bixbyite indium oxide, interstitial F atom paired with substitutional Zn on the In site, charge -1, spin 1/2, on the In site with 6 O at a mean 2.18 Å, about C1 symmetry, nucleus: In with 6 O at 2.11 to 2.24 Å, 3.53 Å from the atom with the most spin / PBEsol on HSE06 geometries (remark: the isotropic part lacks core polarization) / ¹¹⁵In isotropic hyperfine constant -33.2 MHz / b(¹¹⁵In) (A∥ = a + 2b) 0.60 MHz